Simulation summary

r2SCAN+rVV10 run on Mo(110) on TiO2(110) (rutile structure) (remark: this method failed a lab check: a work of adhesion's change between two substrates) finished: interfacial cleavage energy = 2.00 J m-2, adhesion work (no more than twice the surface energy of the metal) = 2.00 J m-2, Young–Dupré contact angle = 114 deg
r2SCAN+rVV10 run on SiO2(001) (P41212) grown on cubic PbSe(100) finished: work of separation (WoS) = 0.37 J m-2
r2SCAN+rVV10 run on hexagonal MoTe2(0001) grown on hexagonal AlN(0001)A finished: work of separation (WoS) = 0.65 J m-2, d_min (film–substrate) = 2.04 Å, interfacial dipole = -0.17 eV
r2SCAN+rVV10 run on film of Ru(0001) on TiC(110) (rock salt structure) finished: interfacial cleavage energy = 4.90 J m-2, adhesion work (no more than twice the surface energy of the metal) = 4.90 J m-2, Young–Dupré contact angle = 59 deg
r2SCAN+rVV10 run on orthorhombic Sc2Te3(001) grown on tetragonal Pb2ZrTiO6(100) [perovskite (110)] finished: work of separation (WoS) = 1.12 J m-2, interfacial dipole = 1.89 eV
r2SCAN+rVV10 run on orthorhombic V2B3(111) grown on hexagonal AuSn(0001) finished: work of separation (WoS) = 2.13 J m-2
r2SCAN+rVV10 run on cubic PbTiO3(100) grown on rhombohedral MoS2(0001) finished: work of separation (WoS) = 0.50 J m-2, d_min (film–substrate) = 2.94 Å, interfacial dipole = 0.19 eV
r2SCAN+rVV10 run on film of Ni(001) on LaScO3(010) (orthorhombic perovskite structure) (remark: this method failed a lab check: a work of adhesion's change between two substrates) finished: interfacial cleavage energy = 1.33 J m-2, adhesion work (no more than twice the surface energy of the metal) = 1.33 J m-2, Young–Dupré contact angle = 123 deg
r2SCAN+rVV10 run on tetragonal ZrS(001) grown on tetragonal NbAs(001) (remark: the work of separation and contact potential missed their lab checks) finished: work of separation (WoS) = 1.51 J m-2, work function difference (film minus the substrate) = -0.99 eV
r2SCAN+rVV10 run on MAX-phase Ti2AlN(0001) grown on cubic ZnAl2O4(111) (remark: this method failed a lab check: work of separation) finished: work of separation (WoS) = 2.90 J m-2
r2SCAN+rVV10 run on film of Ag(111) on TiO2(110) (rutile structure) (remark: this method failed a lab check: a work of adhesion's change between two substrates) finished: interfacial cleavage energy = 0.69 J m-2, adhesion work (no more than twice the surface energy of the metal) = 0.69 J m-2, Young–Dupré contact angle = 116 deg
r2SCAN+rVV10 run on hexagonal WC(10-10) grown on rhombohedral NiS(11-20) finished: work of separation (WoS) = 2.44 J m-2, d_min (film–substrate) = 1.77 Å, work function difference (film minus the substrate) = 0.07 eV